Computed values

compound  system  method  remark  298 K enthalpy referenced to the isolated reactants [kJ mol⁻¹]
RhF6·(CH3)3CNH2 adduct preceding gas-phase protolysis to Rh((CH3)3CNH)F5 and HF  quartet PES  PBE0-D3(BJ)//ωB97X-D3(BJ)  not checked against measurements  -210.5
the reactant complex of the gas-phase ligand exchange Hf(N(CH3)2)4 + AlH(CH3)2 → HfH(N(CH3)2)3 + Al(N(CH3)2)(CH3)2  singlet  r²SCAN-D4//ωB97X-D3(BJ)  not checked against measurements  -119.7
pre-reactive complex for the protonolysis reaction WO(OH)3Cl + H2O → WO(OH)4 + HCl in the gas phase  singlet state  PBE0-D3(BJ)//ωB97X-D3(BJ)  not checked against measurements  -49.1
ligand-exchange intermediate for W(CH3)6(g) + Zn(C2H5)2(g) → W(C2H5)(CH3)5(g) + Zn(C2H5)(CH3)(g)  spin singlet, original and newly formed bonds coexisting  r²SCAN-D4//ωB97X-D3(BJ)  not checked against measurements  -4.0
pre-reactive complex for the protonolysis reaction Hf(CH3O)4 + N2H4 → Hf(NH2NH)(CH3O)3 + CH3OH in the gas phase  singlet state  r²SCAN-D4//ωB97X-D3(BJ)  not checked against measurements  -72.2
intermediate of the gas-phase ligand exchange Cu(hfac)(vtms) + BH3 → CuH(vtms) + BH2OC(CF3)(CHC(CF3)(O))  singlet, with both the old and the new bonds; hfac: hexafluoroacetylacetonate, vtms: vinyltrimethylsilane, SiC5H12  PW6B95-D3(BJ)//ωB97X-D3(BJ)  not checked against measurements  -89.2
pre-reactive complex for the protonolysis reaction In(CH3O)(CH3)2 + CH3OH → In(CH3O)2(CH3) + CH4 in the gas phase  singlet state  r²SCAN-D4//ωB97X-D3(BJ)  not checked against measurements  -69.5
reactant complex of the gas-phase protolysis TaH3Cp2 + HI → TaH2Cp2I + H2  singlet state  ωB97M-V//ωB97X-D3(BJ)  not checked against measurements  -23.3